Computed values

Q: What does r²SCAN give for barium gold antimonide (BaAuSb) [P63/mmc, no. 194]?
A: The magnetic moment is 0.00 μB/atom.

Q: What does r²SCAN give for intermetallic Dy2Hg3 [R-3m, no. 166] (remark: 4f moments left out)?
A: The magnetic moment is 0.00 μB/atom.

Q: What does r²SCAN give for Cs2PaF7 [C2/c]?
A: The magnetic moment is 0.00 μB/atom.

Q: What does r²SCAN give for magnesium aluminum oxide (Mg7Al22O40) [Cm, no. 8]?
A: The magnetic moment is 0.00 μB/atom.